{"formula": "PuAc3Rb4S8", "sg": "R-3m", "xc": "r2SCAN+rVV10 shifted to the HSE06 gap", "refractive index extrapolated to infinite wavelength": 1.99, "optical permittivity ε_opt": 3.95, "optical constant n at 589 nm": 2.04, "Δn (long-wavelength limit)": 0.093, "optical birefringence at 589 nm": 0.110, "Abbe number V_d": 24}
{"formula": "RuN3H6OCl3", "sg": "P21/c", "xc": "r2SCAN+rVV10 shifted to the HSE06 gap", "refractive index extrapolated to infinite wavelength": 1.95, "optical permittivity ε_opt": 3.78, "optical constant n at 589 nm": 2.02, "Δn (long-wavelength limit)": 0.256, "optical birefringence at 589 nm": 0.306, "Abbe number V_d": 18}
{"formula": "AgGdCaS3", "sg": "C2/m", "xc": "r2SCAN shifted to the HSE06 gap", "refractive index extrapolated to infinite wavelength": 2.49, "optical permittivity ε_opt": 6.21, "optical constant n at 589 nm": 2.69, "Δn (long-wavelength limit)": 0.032, "optical birefringence at 589 nm": 0.051, "photon energy at which the direct absorption coefficient reaches 1 μm⁻¹ [eV]": 2.43}
{"formula": "AgYEuTe3", "sg": "Cmcm", "xc": "r2SCAN+rVV10 shifted to the HSE06 gap", "refractive index extrapolated to infinite wavelength": 2.87, "optical permittivity ε_opt": 8.22, "optical constant n at 589 nm": 3.00, "Δn (long-wavelength limit)": 0.084, "optical birefringence at 589 nm": 0.106, "photon energy at which the direct absorption coefficient reaches 1 μm⁻¹ [eV]": 1.42}
{"formula": "AgHIBr", "sg": "R3m", "xc": "r2SCAN+rVV10 shifted to the HSE06 gap", "refractive index extrapolated to infinite wavelength": 1.96, "optical permittivity ε_opt": 3.82, "optical constant n at 589 nm": 2.02, "Δn (long-wavelength limit)": 0.162, "optical birefringence at 589 nm": 0.175, "Abbe number V_d": 18}
{"formula": "PaBiS4", "sg": "C2/m", "xc": "r2SCAN+rVV10 shifted to the HSE06 gap", "refractive index extrapolated to infinite wavelength": 2.73, "optical permittivity ε_opt": 7.44, "optical constant n at 589 nm": 2.97, "Δn (long-wavelength limit)": 0.510, "optical birefringence at 589 nm": 0.664, "photon energy at which the direct absorption coefficient reaches 1 μm⁻¹ [eV]": 2.87}
{"formula": "PuP2O6F2", "sg": "C2/m", "xc": "r2SCAN+rVV10 shifted to the HSE06 gap", "refractive index extrapolated to infinite wavelength": 1.66, "optical permittivity ε_opt": 2.77, "optical constant n at 589 nm": 1.69, "Δn (long-wavelength limit)": 0.115, "optical birefringence at 589 nm": 0.138, "Abbe number V_d": 31}
{"formula": "C10H10Br4I2N2O2U", "sg": "P-1", "xc": "r2SCAN+rVV10 shifted to the HSE06 gap", "refractive index extrapolated to infinite wavelength": 1.86, "optical permittivity ε_opt": 3.46, "optical constant n at 589 nm": 1.92, "Δn (long-wavelength limit)": 0.351, "optical birefringence at 589 nm": 0.402, "Abbe number V_d": 19}
{"formula": "Ag2ErDyO4", "sg": "P-3m1", "xc": "r2SCAN shifted to the HSE06 gap", "refractive index extrapolated to infinite wavelength": 2.07, "optical permittivity ε_opt": 4.28, "optical constant n at 589 nm": 2.14, "Δn (long-wavelength limit)": 0.072, "optical birefringence at 589 nm": 0.092, "Abbe number V_d": 22}
{"formula": "MgTlF5", "sg": "C2/c", "xc": "r2SCAN shifted to the HSE06 gap", "refractive index extrapolated to infinite wavelength": 1.51, "optical permittivity ε_opt": 2.29, "optical constant n at 589 nm": 1.53, "Δn (long-wavelength limit)": 0.041, "optical birefringence at 589 nm": 0.044, "Abbe number V_d": 49}
{"formula": "CrK3Br6", "sg": "P21/c", "xc": "r2SCAN+U+rVV10 shifted to the HSE06 gap", "refractive index extrapolated to infinite wavelength": 1.80, "optical permittivity ε_opt": 3.24, "optical constant n at 589 nm": 1.86, "Δn (long-wavelength limit)": 0.007, "optical birefringence at 589 nm": 0.009, "Abbe number V_d": 16}
{"formula": "NaEuS2O8", "sg": "P21/m", "xc": "r2SCAN shifted to the HSE06 gap", "refractive index extrapolated to infinite wavelength": 1.69, "optical permittivity ε_opt": 2.85, "optical constant n at 589 nm": 1.78, "Δn (long-wavelength limit)": 0.133, "optical birefringence at 589 nm": 0.209, "photon energy at which the direct absorption coefficient reaches 1 μm⁻¹ [eV]": 2.61}